Calculated properties

When interstitial O near the interface of amorphous Al2O3 on bixbyite In2O3(001) (2.7 Å into the amorphous Al2O3 from interface 2, bonded to 1 Al + 1 In + 1 O at charge +2, bonded to 2 Al + 2 In at charge -2) is calculated with TASK (remark: one site in one model; includes a wider rearrangement of the stack; the defect moves or rebonds away from this site; not converged with the cell's size; its depth differs with its charge; the same calculation in HSE06 missed its lab check), the thermodynamic charge transition level ε(0/-2) above the valence-band maximum of bixbyite In2O3 is 2.00 eV.
When the H(i)–Sc(Zr) complex in baddeleyite (ZrO2) (charge -1, spin 1/2, about C1 symmetry, nucleus: O with 1 H at 0.98 Å, 1 Sc at 2.14 Å and 2 Zr at 2.22 to 2.24 Å, 2.22 Å from the atom with the most spin) is calculated with DFT-HSE06 (remark: this charge is never the stable one), the smallest-magnitude principal value of the ¹⁷O hyperfine tensor is 1.08 MHz, the ¹⁷O A-tensor eigenvalue of intermediate magnitude is 1.74 MHz, the largest-magnitude principal value of the ¹⁷O hyperfine tensor is -9.74 MHz and the core contribution to the ¹⁷O Fermi contact term is 2.14 MHz.
We ran optB86b-vdW on r2SCAN geometries on Fe(i) diffusion in Mo2C (Pbcn) (a < c < b) (remark: not checked against measurements) and found that its migration barrier within the (010) plane is 0.81 eV, its migration barrier in all three dimensions is 1.11 eV and its transition-state solution energy of Fe, highest saddle, vs. elemental bulk Fe is 4.32 eV.
We ran LAK on r2SCAN geometries on a Ga atom (neighbours O at 1.79, 1.82, 1.89 and 1.90 Å; nearest metal Ga at 2.89 Å; 4.61 Å from the defect) at an O vacancy with two H 2.3 and 2.4 Å away (charge +1; as H2; the missing O was bonded to 3 Ga; the metals nearest to the vacant site are Ga at 1.7 Å, Ga at 2.6 Å, Ga at 2.8 Å, Ga at 2.9 Å and Ga at 3.4 Å) in amorphous ternary oxide containing gallium and zinc in a mole ratio of 5 to 1 (remark: not checked against measurements; a learned potential made the glass; the isotropic part lacks core polarization; this form is never the stable one in HSE06) and found that its Ga-69 isotropic HFCC is 21.9 MHz, its smallest-magnitude principal component of the ⁶⁹Ga HFC tensor is 21.0 MHz, its intermediate-magnitude ⁶⁹Ga A-tensor principal component is 21.2 MHz and its largest-magnitude principal value of the ⁶⁹Ga hyperfine tensor is 23.5 MHz.
We ran ωB97X-D3(BJ) on the product adduct in the gas-phase ligand-exchange reaction of Ti(CH3)2Cl2 with Al(CH3)3 to give Ti(CH3)3Cl and Al(CH3)2Cl (S = 0) and found that its S − ΣS(free reactants) at 298 K, 1 bar is -166.9 J/(mol K), its Cl–Al distance for the extra bond between the two reactants is 2.29 Å, its Cl-Al Mayer bond order (extra bond between the reactants) is 0.60 and its Hirshfeld charge of the first reactant fragment is 0.04 e.
When the aqueous oxidation of the Si-H bond of Si(SiH3)3-H (a cluster model of silicon) by H2O2 (1 further explicit water, etchant at 1 mol/L, multistep oxidation) is calculated with LC-ωPBE-D3(BJ)/SMD//B3LYP-D4 (remark: this method missed its lab check), the ΔG of the reactant complex vs. separated reactants (25 °C) is 28.4 kJ mol⁻¹, the ΔG‡(TS1) vs. separated reactants (Si–O formation, 25 °C) is 152.6 kJ mol⁻¹, the free energy ΔG of the reaction intermediate referenced to infinitely separated reactants (adduct, 25 °C) is 149.4 kJ mol⁻¹, the G_rel of TS2 (H–O formation, Si–H and O–O scission, 25 °C, zero at isolated reactants) is 177.8 kJ mol⁻¹ and the Gibbs free energy of the product complex relative to the separated reactants at 25 °C is -378.8 kJ mol⁻¹.
We ran rev-vdW-DF2 on AlF2I adsorbed on Al-terminated NiAl(100) (remark: this method missed its lab check) and found that its adsorption energy, with more negative values meaning stronger binding is -2.90 eV and its reaction energy to form it from solid aluminum and gaseous HF, HI and H2 is -6.28 eV.
When an In atom (bonded to 5 O; to 6 O without the defect; 2.39 Å from the defect) at an O vacancy (charge +2; the missing O was bonded to 3 In; nearest metals In at 2.3 Å, In at 2.3 Å, In at 2.4 Å, Zn at 3.1 Å and In at 3.6 Å) in amorphous ternary oxide containing indium and zinc in a mole ratio of 2 to 1 is calculated with LAK on r2SCAN geometries (remark: such values missed their lab check, which had only other elements; a learned potential made the glass), the QCC C_Q for In-115 is 256 MHz.
We ran ωB97X-D3(BJ) on the gas-phase protolysis Ir(acac)3 + CH3OH → Ir(CH3O)(acac)2 + Hacac (Hacac: acetylacetone (enol), acac: acetylacetonate) and found that its singlet TS entropy relative to isolated reactants (T = 298 K, p = 1 bar) is -152.1 J/(mol K) and its zero-point energy correction to the activation enthalpy from separated reactants (singlet pathway) is 0.9 kJ mol⁻¹.
We ran ωB97M-V//ωB97X-D3(BJ) on the gas-phase dissociative electron attachment e⁻ + Mg(OH)(hfac) → Mg(hfac)⁻ + OH (hfac: hexafluoroacetylacetonato) (remark: not checked against measurements; a ground state's spin is unsure) and found that its reaction threshold energy from thermochemistry at 0 K is 3.13 eV.
When the W(CH3)6 + H → W(CH2)(CH3)5 + H2 abstraction transition state in the gas phase (doublet pathway) is calculated with ωB97X-D3(BJ), the magnitude of ν_imag is 1417 cm^-1, the Hirshfeld charge of the first reactant fragment is 0.03 e and the total spin population on the atoms of the first reactant is 0.57.
We ran ωB97M-V//r2SCAN+rVV10 on Pt(MeCp)Me3 adsorbed on bare β-Si3N4(0001) (coverage 0.67 per nm², intact) (remark: not checked against measurements; partly dissociated, with a bond stretched by over 18%; the surface is metastable, as it has a lower form; at best metastable, as a reacted form is lower in r2SCAN+rVV10) and found that its E_ad (negative values indicate attraction to the surface) is -2.45 eV.
When the surface reaction in which Ru(chd)* and O* give Ru* and cyclo[CH(O)CH2CH2CHCHCH]* on a Ru(10-11) slab (chd: 1,3-cyclohexadiene) is calculated with harmonic transition-state theory on rev-vdW-DF2 (remark: this method missed its lab check on barriers; an adsorbate's ring lies on the surface, and has nearly left its metal; the saddle is only one stage's, and another may be higher; DFT didn't follow the whole path), the 200 °C forward rate constant per site at unit coverages, log10(k/s⁻¹) is -8.5, the 300 °C forward rate constant per site at unit coverages, log10(k/s⁻¹) is -4.9 and the 400 °C forward rate constant per site at unit coverages, log10(k/s⁻¹) is -2.4.
We ran HSE06-D3(BJ)//r2SCAN+rVV10 on the etch step (*Si)GeF3 + HF(g) + H2O(g) → *SiH + GeF4(g) + H2O(g) (HF breaking the last Ge-Si back bond, with H2O as the proton's relay; once the site has reacted with 2 HF) on Si0.5Ge0.5(100)-(2×1), with one H on each dimer atom (at the Ge that starts bonded to F at 1.73, F at 1.75, F at 1.75 and Si at 2.39 Å, whose 2.39 Å bond breaks, 1.22 nm² cell) (remark: not checked against measurements; one random arrangement of the alloy) and found that its total binding energy of the two coadsorbed reactants relative to the free molecules and surface (negative if bound) is -0.92 eV.
When the etch step *NH + HF(g) → F (on 1 Ga) + *NH-H (HF splitting its H-F bond) on GaN(10-10), with one OH on each top Ga and one H on each top N (0.99 nm² cell) is calculated with RPBE//r2SCAN+rVV10 (remark: not checked against measurements), the forward barrier from the adsorbed state is 2.03 eV, the E_TS (relative to separated reactants) is 1.60 eV and the back-reaction barrier is 0.24 eV.
We ran DFT-r2SCAN on an In atom (bonded to 5 O; 3.81 Å from the defect) at an O vacancy (charge +2; the missing O was bonded to 3 Ga; nearest metals Ga at 2.2 Å, Ga at 2.2 Å, Ga at 2.8 Å, Ga at 2.9 Å and Ga at 3.5 Å) in amorphous ternary oxide containing indium and gallium in a mole ratio of 1 to 1 (remark: such values missed their lab check, which had only other elements; a learned potential made the glass; the sign means little, as η is near 1) and found that its QCC C_Q for In-115 is 228 MHz and its asymmetry η_Q of the quadrupole coupling tensor is 0.94.
We ran r2SCAN+rVV10 on a shorted capacitor of polar (Pca21) Hf0.5Zr0.5O2 (111) between Ru(0001) electrodes (6 cation planes thick, ordered alloy, hcp Ru strained to fit the film, abrupt single-domain model, polarization counted from cubic fluorite, with Zn in place of all the outermost cations and 1 O removed for each outermost cation at its top interface, at the bottom electrode) (remark: this method missed its lab check; includes any change in the interface's bonding) and found that its change in the interfacial barrier E_C − E_F on ferroelectric switching (P away from minus toward the electrode) is -0.13 eV and its eff. screening length is -0.018 Å.
When the gas-phase dissociative ionization e⁻ + MnCp(CO)2(PF3) → MnCp(CO)(PF3) + CO⁺ + 2 e⁻ is calculated with B2GP-PLYP-D3(BJ)//ωB97X-D3(BJ) (remark: not checked against measurements; the double hybrid and the other functionals disagree; a ground state's spin is unsure; spin-contaminated), the reaction threshold energy from thermochemistry at 0 K is 17.45 eV.
We ran PBEsol on HSE06 geometries on the H(i)–Ge(La) complex in A-La2O3 (charge +1, spin 1/2, about Cs symmetry, nucleus: Ge with 4 O at 1.86 to 1.93 Å, part of the defect and with the most spin) (remark: this charge is never the stable one) and found that its nuclear quadrupole coupling constant C_Q of ⁷³Ge is 20.7 MHz and its integrated spin magnetization in the atom's Voronoi volume is 0.310 electrons.
When vacancy-assisted Mg migration in AlTi2C (P63/mmc) (Al-site substitutional–vacancy pair, vacancy also on the Al site) is calculated with optB86b-vdW on r2SCAN geometries (remark: not checked against measurements), the E_b(solute–vacancy), with E_b > 0 for attraction is 0.02 eV.
When a Ga atom (in C2H7GaN; bonded to N and C, and to 2 O of the surface) of the adsorbed product of the step O-GaEt2* + NH3 → O-GaEt(NH2)* + C2H6 (earlier: GaEt3 binds at O-H and loses Et as C2H6) on (101) surface of α-cristobalite SiO2 with a single-silanol density of 4.9 nm⁻² (0.61 nm⁻² coverage) is calculated with r2SCAN ΔSCF on r2SCAN+rVV10 geometries (remark: its lab check passed, but had no case like this; its calibration, in a metal, may not carry over; the product may have lower forms), the Ga 2p3/2 binding energy (referenced to the vacuum level of the adsorbate-free surface, calibrated to one measured line) is 1123.52 eV.
When Hf0.5Zr0.5O2 (Pca2₁) doped with Ce at 12.5% of the cation sublattice (+2% biaxial strain relative to the polar phase's (111) plane, lowest-energy orientation for this phase, one Hf14Zr14Ce4O64 SQS cell) is calculated with r2SCAN+rVV10, the average effective coordination number of O is 3.3 and the average bond length of O is 2.163 Å.
We ran r2SCAN+rVV10//rev-vdW-DF2 on SiH3CH3* → SiH2CH3* + H* on Si-terminated C54-TiSi2(111) with 17.6 Ti/nm² preadsorbed (1.36 nm² of surface per periodic cell) (remark: the same calculation in rev-vdW-DF2 missed its lab check on clean surfaces' barriers; the program warned about an electronic state; it binds differently on the clean surface; the clean surface's value is doubtful) and found that its ΔΔE_TS (covered − clean, each vs. gas phase) is -1.88 eV.
When a Zn atom (bonded to 5 O; to 4 O without the defect; 3.82 Å from the defect) at an O vacancy (charge +2; the missing O was bonded to 1 In and 2 Zn; nearest metals Zn at 2.0 Å, Zn at 2.4 Å, In at 2.7 Å, Ga at 3.1 Å and Ga at 3.5 Å) in amorphous phase of In-Ga-Zn-O with 1:1:2 cation stoichiometry is calculated with DFT-r2SCAN (remark: such values missed their lab check; a learned potential made the glass), the ⁶⁷Zn quadrupole coupling C_Q (eQV_zz/h) is 24.4 MHz and the asymmetry η_Q of the quadrupole coupling tensor is 0.17.